First-principles data

## Cu2Pd10Re3Ti in Pmmm, orthorhombic
r²SCAN results
remark: doubtful: it includes the strain energy of another functional's geometry
energy of mixing from Ti2Pd5Cu and Re2Pd5Cu in the I4/mmm structure: -5.058 meV/atom